DFT results

At the HSE06 level, orthorhombic CdInF3 [Pnma] shows a formation enthalpy of -2.03 eV atom⁻¹.
According to r2SCAN, monoclinic Ca4Ni3O10 [P2_1/c] has a calculated density of 4.37 g cm⁻³, a signed distance to the hull of all other phases (positive above) of 27 meV per atom and a cohesive energy per atom of 5.03 eV atom⁻¹.
According to r2SCANh, orthorhombic In2SiO5 [Pnnm] has a theoretical direct band gap of 3.82 eV, a theoretical Eg (with SOC) of 3.73 eV, a calculated density of 4.94 g cm⁻³ and a signed distance to the hull of all other phases (positive above) of 70 meV per atom.
According to r2SCAN, La3InHf5Se3S10 [C2/m] has a K0 of 50 GPa.
At the r2SCAN+U+rVV10 (on a learned potential's structures, which DFT didn't relax again where its forces were small, with any size correction from that potential's own relaxations) level, tetragonal Y2V2Si3O12 [I-42d] shows a lowest energy barrier for long-range migration of interstitial Cu of 3.73 eV.
According to r2SCAN+rVV10, the hexagonal KC6(0001) surface [P6_3/mmc] (another cut) has an electron work function of 2.50 eV.
At the r2SCAN+rVV10 level, orthorhombic Cd3(SH)S2Cl [Pmn2_1] shows a net spin moment of 0.00 Bohr magnetons per atom.
According to r2SCANh, rhombohedral RuCd2H6 [R-3] has an atomic volume of 9.2 Å³/atom.
At the r2SCAN+rVV10 level, the monoclinic WBS4(001) surface [P2_1] (atoms: as cut, against: water) shows an ionization potential (semilocal DFT) of 5.76 eV and an EA (semi-local DFT) of 3.69 eV.
At the r2SCAN level, the hexagonal CaNi2Zn3(10-10) surface [P6/mmm] (another cut, no spin) shows an electron work function of 2.84 eV.
According to r2SCAN+rVV10, orthorhombic Cs4Rb2C32Te9 [Pmm2] has a calculated density of 3.78 g cm⁻³, a cohesive energy per atom of 6.08 eV atom⁻¹ and a density of states at the Fermi energy of 0.106 per eV per atom.
At the r2SCAN level, tetragonal La12Cu11Sb16 [P-4] shows an atomic volume of 24.7 Å³/atom.
At the r2SCAN level, K4Ge3Si16B4 [P-43n] shows a net spin moment of 0.00 Bohr magnetons per atom.
According to r2SCAN, the orthorhombic PdInSn(311) surface [Cmce] has an E_surf of 0.83 J m⁻².
According to HSE06, trigonal Sr4Be2Sb2S3 [P-3m1] has a theoretical direct band gap of 1.86 eV and a theoretical Eg (with SOC) of 0.68 eV.
At the r2SCAN level, cubic VOs [Pm-3m] shows a highest magnetic moment on any atom of 0.82 Bohr magnetons, a μ_0M_s of 0.31 T, a Fermi-level spin polarization magnitude of 65 % and an energetic preference for ferromagnetism over the lowest-lying alternative ordering of 41 meV per magnetic atom.